First-principles data

According to LAK, C substituting for O in an orthorhombic Hf₀.₅Zr₀.₅O₂ stack between TiN(111) electrodes with 5.6 nm⁻² excess O (1.4 Å from the electrode's outer plane at interface 1, at a site bonded to 2 Hf + 3 Ti, 6.3×10¹³ per cm²) (remark: one site in one model) has a change in the electrode's Bader electron count caused by the defect of -0.70 and a net atomic charge of C from Bader analysis of -2.13 e.
According to transition-state theory on HSE06-D3(BJ)//r2SCAN+rVV10, the reaction MoCl5 → MoCl4* + Cl* at a full inhibitor layer of acetic acid (bound by AcOH + OH* → C2H3O2* + H2O; 6.7 per nm²) on amorphous HfO₂ film surface with an areal OH density of 6.7/nm² (1.19 nm² cell, gas at 10 Pa) (remark: not checked against measurements; from a constrained structure, not a true saddle; one patch of a glass that a learned potential made; with estimated vibrations) has an Arrhenius activation energy for reaction from the adsorbed state (400 °C) of 5.37 eV, a base-10 logarithm of the unimolecular rate constant from the adsorbed state in s⁻¹ at 400 °C of -27.0 and a log10 of the reaction probability per impingement at T = 400 °C of -36.0.
According to rev-vdW-DF2//r2SCAN+rVV10, the reaction N-H* + Hf(NMe2)4 → N-Hf(NMe2)3* + HNMe2 (Hf(NMe2)4 = tetrakis(dimethylamido)hafnium) at a full inhibitor layer of 1,2,4-triazole (bound by triazole + NH2* → C2H2N3* + NH3; 3.4 per nm²) on amorphous Si3N4 with 4.3 NH2 and 4.3 NH per nm² (1.16 nm² cell) (remark: not checked against measurements; its edge-sharing tetrahedra may be unusually reactive; one patch of a glass that a learned potential made; the slab has a lower form) has a reaction energy from the separated reactants to the adsorbed products of 0.44 eV and a net reaction energy with reactants and products at infinite separation of -0.16 eV.
At the scalar-relativistic MP2 level, the isolated neutral S–Co diatomic system (lowest electronic state found, head-on collision, by centre-of-mass energy) (remark: not checked against measurements) shows a distance of closest approach at 1 eV of 1.530 Å, a distance of closest approach at 3 eV of 1.462 Å, a distance of closest approach at 10 eV of 1.305 Å, a distance of closest approach at 100 eV of 0.874 Å, a distance of closest approach at 300 eV of 0.684 Å and a distance of closest approach at 1000 eV of 0.4703 Å.
According to DLPNO-CCSD(T)/CBS//B3LYP-D4 plus ωB97M-V/SMD solvation, the aqueous cleavage of the Ge-Si bond of GeHF2-SiH3 (a cluster model of SiGe) by HF (3 further explicit waters, etchant at 1 mol/L, an alternative to the lowest path found, associative path) (remark: this method missed its lab check; ωB97M-V's barriers for Ge and SiGe are far above those from measured etch rates) has a maximum Gibbs energy rise from the reactants or any minimum to a later transition state at 25 °C of 210.1 kJ/mol.
At the r2SCAN ΔSCF on r2SCAN+rVV10 geometries level, an F atom (bonded to Si of the surface; one of 2 alike) of reacted XeF2 (split into Xe (with no bond to the surface) and 2 × F (on Si)) on Si(100)-p(2×2) (clean, buckled dimers) (coverage 0.85 per nm²) (remark: its lab check passed, but had no case like this; other products may be lower) shows a binding energy E_b of the fluorine 1s level with respect to the vacuum level of the surface without adsorbates (calibrated to one measured line) of 690.45 eV.
At the r2SCAN+rVV10 level, gaseous InF2Cl shows an E_dim per dimer (negative = bound) of -2.18 eV.
According to HSE06 on r2SCAN+rVV10 geometries, Mg/Mo co-doped rocksalt AlN with 12.5% Mg and 4.17% Mo on the cation sites (stress-free, one quasi-random Al40Mg6Mo2N48 cell) (remark: the same calculation in r2SCAN+rVV10 missed its lab check) has an energy difference from the wurtzite phase, E − E_wurtzite of 187.4 meV per formula unit.
At the r2SCAN level, an O atom (neighbours Zn at 1.93 Å (which has 4 O), In at 2.11 Å (5 O), In at 2.14 Å (5 O); H at 2.25 Å; 2.25 Å from the defect) at interstitial H (charge 0; as H on metal; nearest metals Zn at 1.7 Å, In at 2.5 Å, In at 2.7 Å, Zn at 2.9 Å and In at 3.1 Å) in In-Ga-Zn oxide (amorphous, 4:1:1 metal atomic ratio) (remark: a learned potential made the glass; the structure isn't a minimum in HSE06; this form is never the stable one in HSE06) shows an oxygen-17 isotropic hyperfine coupling (HFC) of -52.0 MHz, a ¹⁷O hyperfine coupling A_xx (smallest-magnitude principal value) of -22.0 MHz, a ¹⁷O HFC tensor principal value of intermediate magnitude of -22.0 MHz and a ¹⁷O hyperfine coupling A_zz (largest-magnitude principal value) of -113 MHz.
According to LAK + Boltzmann transport with a constant relaxation time, NiSbS [P213] (r2SCAN structure) (remark: the same calculation in r2SCAN missed its lab check on Hall coefficients for a constant mean free path; the mean Hall coefficient's sign depends on the scattering that is assumed; may not be converged) has a weak-field ordinary Hall coefficient at 295 K of -9.90 ×10⁻¹⁰ m³/C.
At the harmonic transition-state theory on optB88-vdW//rev-vdW-DF2 level, the CH₃NCCH₂* + O* → CH₃NCCH* + OH* step on the (101̄1) surface of Ru (remark: the same calculation in rev-vdW-DF2 missed its lab check on barriers) shows a log10 k_fwd (s⁻¹ per site, unit coverages) at 200 °C of -1.7, a log10 k_fwd (s⁻¹ per site, unit coverages) at 300 °C of 0.9, a log10 k_fwd (s⁻¹ per site, unit coverages) at 400 °C of 2.7 and a log10 of the backward rate constant in site⁻¹ s⁻¹ at 300 °C and unit coverages of 3.4.
At the binary-encounter-Bethe (BEB) theory on Hartree-Fock orbitals with an ωB97M-V threshold level, gaseous GeS (name: germanium monosulfide) (remark: not checked against measurements) shows an electron collisional ionisation rate coefficient in a Maxwellian plasma with kT_e = 2 eV of 4.3e-16 m³/s, an electron collisional ionisation rate coefficient in a Maxwellian plasma with kT_e = 3 eV of 3.1e-15 m³/s, an electron collisional ionisation rate coefficient in a Maxwellian plasma with kT_e = 5 eV of 1.7e-14 m³/s and an electron collisional ionisation rate coefficient in a Maxwellian plasma with kT_e = 10 eV of 7.2e-14 m³/s.
According to scalar-relativistic Hartree-Fock, the isolated neutral Sr–Hf diatomic system (lowest electronic state found, relative to the separate atoms) (remark: not checked against measurements) has an interatomic potential at 0.8 Å of 571.2 eV, an interatomic potential at 0.9 Å of 357.8 eV and an interatomic potential at 1 Å of 230.6 eV.
According to r2SCAN+rVV10, the reaction Si-O + HCl → Si-Cl + H-O of one molecule with one Si-O bond in organosilicate glass (SiCOH) with CH3/Si = 1 (Si₂₂C₂₂O₃₃H₆₆ model) (at one 1.65 Å bond picked for a low product, with the attacked Si bonded to 3 O and 1 C, and the leaving O to 2 Si at an angle of 128° to the bond, with the molecule beside it, before it reacts) (remark: the glass is a bond-switching model) has a leaving-group distance d(Si–O_lg) at the attacked Si of 1.65 Å, a Si(attacked)–Cl(molecule) distance of 4.25 Å, an interatomic distance between the reacting molecule's Cl and the migrating H of 1.29 Å and a d(O_leaving–H_transferred) of 4.86 Å.
At the RPBE//r2SCAN+rVV10 level, the reaction N-H* + N-GaMe2* → (N)2GaMe* + CH4 (later ligand exchange; following N-H* + GaMe3 → N-GaMe2* + CH4; the grafted Ga is bonded to one N and one NH2 of the surface) on GaN(101̄0) surface terminated by one NH₂ per top-layer Ga and one H per top-layer N (0.99 nm² cell) (remark: not checked against measurements; other bonds change too) shows a net reaction energy to the desorbed, separated products of 0.00 eV, a ΔE_r to the adsorbed product state, prior to desorption of 0.11 eV and a desorption energy of the volatile product of -0.11 eV.
At the r2SCAN + T-matrix and Boltzmann transport level, N on the C site (N_C) in 4H-silicon carbide [P6₃mc] (4H polytype, hexagonal (h) C site, charge +1, no free-carrier scattering, 1e20 defects/cm³) (remark: this method missed its lab check on dopants that give free carriers; the defect's scattering is probably a little low) shows a mean phonon scattering rate at 2 THz due solely to defect-induced IFC changes of 0.0026 ns⁻¹, a mean phonon scattering rate at 3 THz due solely to defect-induced IFC changes of 0.015 ns⁻¹, a mean phonon scattering rate at 4 THz due solely to defect-induced IFC changes of 0.054 ns⁻¹, a mean phonon scattering rate at 6 THz due solely to defect-induced IFC changes of 0.35 ns⁻¹, a mean phonon scattering rate at 8 THz due solely to defect-induced IFC changes of 1.8 ns⁻¹ and a mean phonon scattering rate at 12 THz due solely to defect-induced IFC changes of 11 ns⁻¹.